compound & method & distance to the nearest B atom (at its lowest site) [Å] & height above the clean surface's outermost atom (at its lowest site) [Å] & Bader charge (at its lowest site) [e] & magnitude of its Hirshfeld spin moment (at its lowest site) [μB] \\
\hline
single Ru adatom on monolayer h-BN under 1.5% of biaxial tension & r2SCAN+rVV10 & 2.29 & 1.76 & 0.24 & 1.85 \\